Simulation summary

When Li$_3$As (lithium arsenide) in P6$_3$/mmc is calculated with derived from r²SCAN and from AFQMC on cohesion (with the RPA's size correction), the AFQMC cohesive energy density is 0.175 eV/Å³.
When CuPN2 in I-42d is calculated with derived from r²SCAN and from AFQMC on cohesion (with the RPA's size correction), the AFQMC cohesive energy density is 0.470 eV/Å³.
When PbGeAs$_2$O$_8$ in C2/m is calculated with derived from r²SCAN and from AFQMC on cohesion (with the RPA's size correction), the AFQMC cohesive energy density is 0.336 eV/Å³.
When Be$_2$SiON$_2$ in Cmc2$_1$ is calculated with derived from r²SCAN and from AFQMC on cohesion (with the RPA's size correction), the AFQMC cohesive energy density is 0.761 eV/Å³.
When Be$_5$ZnN$_4$ in P3m1 is calculated with derived from r²SCAN and from AFQMC on cohesion (with the RPA's size correction), the AFQMC cohesive energy density is 0.645 eV/Å³.
When zabuyelite (lithium carbonate) in C2/c is calculated with derived from r²SCAN and from AFQMC on cohesion (with the RPA's size correction), the AFQMC cohesive energy density is 0.543 eV/Å³.
We ran derived from r²SCAN and from AFQMC on cohesion (with the RPA's size correction) on AlN (aluminum nitride) and found that its AFQMC cohesive energy density is 0.562 eV/Å³.
When zinc-blende boron nitride is calculated with derived from r²SCAN and from AFQMC on cohesion (with the RPA's size correction), the AFQMC cohesive energy density is 1.154 eV/Å³.
When β-SrCN2 in R-3m is calculated with derived from r²SCAN and from AFQMC on cohesion (with the RPA's size correction), the AFQMC cohesive energy density is 0.328 eV/Å³.
We ran derived from r²SCAN and from AFQMC on cohesion (with the RPA's size correction) on wurtzite beryllium oxide and found that its AFQMC cohesive energy density is 0.904 eV/Å³.
We ran derived from r²SCAN and from AFQMC on cohesion (with the RPA's size correction) on BeBCN$_3$ in P2$_1$ and found that its AFQMC cohesive energy density is 0.770 eV/Å³.
We ran derived from r²SCAN and from AFQMC on cohesion (with the RPA's size correction) on monoclinic AlGaO$_3$ and found that its AFQMC cohesive energy density is 0.579 eV/Å³.